DFT results

Al2VO5 (Cmcm) (double counting: following, kelvin: 600, wavelength: 633) was studied in PBEsol+DMFT at 600 K with a U on the anions, paramagnetic, at long wavelengths, where its long-wavelength refractive index from DMFT equals 1.92.